Within DFT (r2SCAN), lithium palladium fluoride (LiPdF3) (Immm, orthorhombic) is found to have an E(VB) − E(VB−1) of 0.00 eV.
Within DFT (r2SCAN), Lu3TaO7 (C2221) is found to have an E(VB) − E(VB−1) of 0.05 eV.
Within DFT (r2SCAN), KPaGeO5 (C2/c) is found to have an E(VB) − E(VB−1) of 0.24 eV.
Within r2SCAN+rVV10, C10H4Cl6N2 (C2/c, monoclinic) is found to have an E(VB) − E(VB−1) of 0.00 eV.